First-principles data

With HSE, we obtain for a neutral La-on-Zn antisite in LaZnGa3 (I4mm) (25-atom cell, from the pure elements) (remark: doubtful: it includes the strain energy of another functional's geometry) an E_f of 2.80 eV. Calculations on a neutral Al vacancy in Ti5AlSb2 (C2/c) (32-atom cell, from the pure elements) with PET-MAD-S 1.6 (machine-learned potential) yield an E_f of 3.11 eV. With MACE-MPA-0 (machine-learned potential), we obtain for a neutral Al-on-Cr antisite in CrAl7 (Fm-3m) (supercell size: 32 atoms, chemical potential limit: Al-rich) an E_f of 0.11 eV. Calculations on a neutral Fe monovacancy in FeGa4 (Im-3m) (supercell size: 25 atoms, chemical potential limit: Fe-rich) with MACE-MPA-0 (machine-learned potential) yield an E_f of 1.91 eV. With HSE06+D3(BJ), we obtain for a neutral O interstitial in MgSn2O3 (Pmmn) (24-atom cell, from the pure elements) (remark: doubtful: it includes the strain energy of another functional's geometry) an E_f of -2.55 eV. Calculations on a neutral Fe monovacancy in quadruple perovskite LaFe4Cu3O12 (40-atom simulation cell, with respect to the elemental phases) with r²SCAN (remark: doubtful: the cells may differ in a second way, such as a distortion that only some of them made, so their differences needn't come from the stated change) yield an E_f of 4.93 eV. Calculations on a neutral Mo-on-Sb antisite in HfMoSb (I4/mmm) (30-atom simulation cell, with respect to the elemental phases) with PET-OMat-S (machine-learned potential) yield an E_f of 2.91 eV. Calculations on a neutral As monovacancy (site 2 of 3) in Ga3Al4As7 (R3) (28-atom simulation cell, with respect to the elemental phases) with MS0 (remark: doubtful: it includes the strain energy of another functional's geometry) yield an E_f of 4.24 eV. Calculations on a neutral Sn monovacancy (site 1 of 2) in CsKCdSn (Amm2) (32-atom simulation cell, with respect to the elemental phases) with LDA (remark: doubtful: it includes the strain energy of another functional's geometry) yield an E_f of 1.57 eV. With GGA-PBEsol, we obtain for a neutral Rb monovacancy in Rb2PdI2Br4 (I4/mmm) (36-atom simulation cell, with respect to the elemental phases) an E_f of 3.80 eV. With SCAN+rVV10, we obtain for a neutral Ga monovacancy (site 1 of 7) in Ga7BAs4Sb4 (P1) (32-atom simulation cell, with respect to the elemental phases) (remark: doubtful: it includes the strain energy of another functional's geometry) an E_f of 1.73 eV. Calculations on a neutral Pb vacancy in Zr5Pb3Te (P63/mcm) (36-atom cell, from the pure elements) with GGA-PBEsol yield an E_f of 3.50 eV. With PET-OMAD-S (machine-learned potential), we obtain for a neutral Al monovacancy in CaMgAl (C2/m) (36-atom simulation cell, with respect to the elemental phases) an E_f of 1.05 eV. With PET-OMat-S (machine-learned potential), we obtain for a neutral Pd-on-Ti antisite (next to 6 Al, 4 Pd and 4 Ti) in Ti3Pd2Al2 (R-3m) (28-atom simulation cell, with respect to the elemental phases) an E_f of -1.30 eV. Calculations on a neutral Al monovacancy in RuCuAl4 (I4/mmm) (24-atom simulation cell, with respect to the elemental phases) with HSE (remark: doubtful: it includes the strain energy of another functional's geometry) yield an E_f of 1.27 eV. Calculations on a neutral O monovacancy (site 8 of 9) in La5LuO9 (P3m1) (45-atom simulation cell, with respect to the elemental phases) with r²SCAN (remark: doubtful: it includes the strain energy of another functional's geometry) yield an E_f of 7.02 eV. With GGA-PBEsol, we obtain for a neutral La self-interstitial in LaZrGe (P4/nmm) (24-atom simulation cell, with respect to the elemental phases) an E_f of 1.53 eV. Calculations on a neutral Mg monovacancy in KNaMg2P2 (P4mm) (24-atom simulation cell, with respect to the elemental phases) with LDA (remark: doubtful: it includes the strain energy of another functional's geometry) yield an E_f of 3.60 eV. Calculations on a neutral Ga monovacancy (site 3 of 3) in Sc2RhGa8 (Cmmm) (33-atom simulation cell, with respect to the elemental phases) with r²SCAN yield an E_f of 1.20 eV. With r2SCAN+SOC, we obtain for a neutral Hf monovacancy in HfNbN2 (Pbcm) (32-atom simulation cell, with respect to the elemental phases) (remark: doubtful: it includes the strain energy of another functional's geometry) an E_f of 3.59 eV. Calculations on a neutral Ti monovacancy in Zn2TiO4 (Fd-3m) (28-atom simulation cell, with respect to the elemental phases) with r2SCAN+rVV10 yield an E_f of 14.63 eV. With GGA-PBEsol, we obtain for a neutral Rb monovacancy in CsRbSn2O3 (R-3m) (28-atom simulation cell, with respect to the elemental phases) an E_f of 2.57 eV. Calculations on a neutral Zn vacancy in RhPt2Zn4 (I4/mmm) (28-atom cell, from the pure elements) with LDA (remark: doubtful: it includes the strain energy of another functional's geometry) yield an E_f of 2.48 eV. Calculations on a neutral Sn monovacancy (7-fold site) in Rh3Sn7 (Im-3m) (supercell size: 40 atoms, chemical potential limit: Sn-rich) with r²SCAN (remark: doubtful) yield an E_f of 0.39 eV. Calculations on a neutral Sc vacancy (6-fold site) in Sc4C2F (R-3m) (28-atom cell, from the pure elements) with r²SCAN yield an E_f of 2.69 eV. Calculations on a neutral Se-on-S antisite (next to 6 Cd) in Cd7SnS2Se6 (P1) (32-atom simulation cell, with respect to the elemental phases) with GGA-PBEsol yield an E_f of 0.13 eV. Calculations on a neutral N interstitial defect in Pd5CdP (P4/mmm) (28-atom simulation cell, with respect to the elemental phases) with HSE (remark: doubtful: it includes the strain energy of another functional's geometry) yield an E_f of 2.77 eV. With r²SCAN, we obtain for a neutral Sc-on-Zn antisite in ScAg2Zn (P4mm) (32-atom simulation cell, with respect to the elemental phases) an E_f of 0.34 eV. Calculations on a neutral Ag vacancy (site 1 of 3) in LaAg6Al6 (C2/m) (26-atom cell, from the pure elements) with GGA-PBEsol yield an E_f of 0.87 eV. With GGA-PBEsol, we obtain for a neutral Al monovacancy (site 3 of 4) in GaAl4B3N8 (Cm) (48-atom simulation cell, with respect to the elemental phases) (remark: doubtful: the cell isn't fully relaxed) an E_f of 8.56 eV. Calculations on a neutral F interstitial defect in Mg3CdZn2O6 (C222) (24-atom simulation cell, with respect to the elemental phases) with r²SCAN yield an E_f of -0.28 eV. Calculations on a neutral Sc self-interstitial in CaSc2In9 (P4/mmm) (24-atom simulation cell, with respect to the elemental phases) with GGA-PBEsol yield an E_f of 1.99 eV.